| crystal | symmetry | case | method | remark | result |
|---|---|---|---|---|---|
| KNaGa2O4 | Pc | - | HSE06 | - | atomic volume 14.5 A^3/atom |
| CoHf4(AsO4)6 | R-3 | - | r2SCAN+U | - | mass density 5.04 g/cm3; energy above the convex hull of competing phases 18 meV/atom |
| CuNbS3 | Pnma | - | r2SCAN | - | elastic shear modulus 26 GPa; Young modulus 66 GPa |
| NbIr8 | I4/mmm | - | r2SCAN | - | elastic shear modulus 216 GPa; Young modulus 539 GPa |
| Ba6ZnSnO2 | Pmma | (010) surface | r2SCAN | on the Ba side of (010), with the saddle 0.23 eV below the gas | DFT-r2SCAN reaction barrier for NH3 dissociation starting from the free molecule and clean surface 0.00 eV |
| Na2AgMoCl6 | P-31c | - | r2SCAN+rVV10 | - | net spin moment 0.00 Bohr magnetons per atom |
| Ti5O6 | Cm | - | r2SCAN+U | - | elastic shear modulus 93 GPa; Young modulus 232 GPa |
| In4Hf3O12 | P-1 | - | r2SCAN | - | mass density 8.44 g/cm3; energy above the convex hull of competing phases 56 meV/atom; crystal binding energy relative to isolated atoms 6.02 eV/atom |
| Er2OS2 | P21/c | - | HSE06 | 4f levels left out | theoretical direct gap Eg^dir 3.72 eV |
| Ac2GaN3 | P21/c | - | r2SCAN+rVV10 | - | theoretical band gap 1.87 eV |
| Sb3SeS3 | P-1 | (100) surface | r2SCAN+D4 | perhaps lowered by a distortion | surface energy per unit area 0.16 J/m² |
| CsLa2YTe4 | R-3m | - | r2SCAN+rVV10 | - | net spin moment 0.00 Bohr magnetons per atom |
| (101)-oriented Hf5O2N5 surface | C2/m | - | r2SCAN | - | work function φ 3.61 eV |
| Cs2KLaH6 | Fm-3m | - | HSE06 | - | atomic volume 25.0 A^3/atom |
| vanadium(IV) oxide | C2/m | - | r2SCAN | - | magnetic polarization J 0.32 T; abs((N_↑ − N_↓)/(N_↑ + N_↓)) at EF 100 %; ferromagnetic stabilization energy relative to the lowest competing magnetic order 12 meV per magnetic atom |
| (20-1)-oriented Sr4Ti4Ge5O22 surface | P21/c | - | r2SCAN | - | surface energy per unit area 1.06 J/m² |
| AgAlGeS4 | P1 | - | HSE06 | - | theoretical band gap 3.05 eV |
| AgCu3O4 | P-6m2 | - | r2SCAN | - | bulk modulus B0 154 GPa |
| BaPd | P63/mmc | - | r2SCAN | - | atomic volume 38.8 A^3/atom |
| NaBaHfSbO6 | F-43m | - | HSE06 | - | atomic volume 13.3 A^3/atom |
| (001)-oriented Y2Ru2Sn surface | Immm | - | r2SCAN | - | surface energy per unit area 1.31 J/m² |
| Mg11Ga18S36 | P1 | - | HSE06 | - | theoretical band gap 3.52 eV |
| Cu2InGaO4 | P-3m1 | - | HSE06 | - | net spin moment 0.00 Bohr magnetons per atom |
| (113)-oriented Pd5Au4Sn surface | P-4m2 | - | r2SCAN | - | surface energy per unit area 1.28 J/m² |